DFT results

Crystal & Space group & Theory & Incompressibility [GPa] \\
\hline
W2HfSnTe8 & C2/m & PET-MAD-S 1.6 (machine-learned potential) & 31 \\
HfCrC & P3m1 & PET-OMat-S (machine-learned potential) & 154 \\